DFT results

The reaction P=O + HF → P(F)-OH of one molecule with one P=O bond in P-doped amorphous SiO2 (PSG) with eight Si atoms for every P atom (simulation cell Si32P4O74) (at one 1.45 Å bond picked for a low transition state, with the attacked P bonded to 4 O, and the double bond's O to 1 P) was studied in PBE0-D3(BJ) on r²SCAN+rVV10 geometries (remark: the glass is a bond-switching model), where its theoretical supercell bandgap at the Γ point prior to insertion of the molecule equals 7.79 eV, its theoretical Γ-point band gap of the supercell in the pre-reaction complex equals 7.98 eV and its theoretical product-state energy gap of the cell at the Gamma point equals 8.04 eV.
an isolated pair of neutral Ag and Au atoms (lowest electronic state found, relative to the separate atoms) was studied in scalar-relativistic MP2 (remark: not checked against measurements), where its E_int at R = 0.9 Å equals 466.9 eV, its E_int at R = 1 Å equals 296.6 eV, its E_int at R = 1.1 Å equals 191.3 eV, its E_int at R = 1.2 Å equals 124.6 eV, its E_int at R = 1.3 Å equals 80.61 eV and its E_int at R = 1.4 Å equals 51.78 eV.